Sn2CdZnO4 (P4/mmm, no. 123) | PW91 | DOS within ~0.2 eV of E_F 0.170 states/eV per atom